Computed values

We ran GGA-PBEsol on Au₂S (gold(I) sulfide) (Pn3̄m) (at 3 GPa) (remark: doubtful) and found that its mean distance to the closest neighbouring atom is 2.258 Å, its minimum distance from Au to its nearest neighbors is 2.258 Å and its longest center-to-vertex distance in the Au coordination polyhedron is 2.258 Å.

When Ge₂SiN₄ (Pm) (+2% uniaxial strain along [010]) is calculated with LDA, the unit-cell parameter a is 7.814 Å, the lattice parameter b is 3.065 Å, the lattice parameter c is 7.823 Å, the ρ is 4.684 g cm⁻³, the mean distance to the closest neighbouring atom is 1.779 Å and the minimum distance from Si to its nearest neighbors is 1.728 Å.

When WTiS₃Te (P3m1) is calculated with PBE+D3(BJ), the net spin moment is 0.0 Bohr magnetons per atom.

When WTiV₂O₈ (Pm) (+5.4% shear strain between [010] and [001]) is calculated with GGA-PBE, the mean distance to the closest neighbouring atom is 1.916 Å, the minimum distance from W to its nearest neighbors is 1.893 Å and the longest center-to-vertex distance in the W coordination polyhedron is 2.022 Å.